{"formula": "RbBa2AlTe4", "sg": "Pnma", "xc": "HSE06", "calculated E_gap [eV]": 2.85}
{"formula": "K3NaLi2P18", "sg": "P1", "xc": "HSE06", "calculated E_gap [eV]": 2.41}